Computed values

1. Al10ReTa in P312, #149: PBE D(E) averaged from about 0.4 eV below to about 0.4 eV above EF 0.206 states/eV per atom
2. GeBiSbTe4, two-dimensional (2D) nanosheet, biaxially strained in plane by +2%: PBE (remark: doubtful) CBM depth below vacuum 5.2 eV
3. TaMoS2Se2 in P3m1: PET-OMAD-S (machine-learned potential) (remark: doubtful: it includes the strain energy of another functional's geometry) formation energy per atom -0.9 eV atom⁻¹
4. Ga2Sc5N7 in R-3m, #166: r2SCAN (remark: doubtful: it includes the strain energy of another functional's geometry) formation energy per atom -1.6 eV atom⁻¹
5. HgLiB2C2 in P-3m1, #164, at 2 GPa: r2SCAN+D3(BJ)-ATM D(E) averaged from about 0.2 eV below to about 0.2 eV above EF 0.220 states/eV per atom
6. ReTiS2Se2 in Pm, #6: PBE+D3(BJ) D(E) averaged from about 0.4 eV below to about 0.4 eV above EF 0.473 states/eV per atom
7. perovskite ZnNaF3, biaxially strained by +3% in the (001) plane, cell otherwise fixed: HSE06@PBE calculated minimum direct energy gap 6.169 eV
8. TaZr3Se8 in P2/m, #10: r2SCAN+D3(BJ) formation energy per atom -1.4 eV atom⁻¹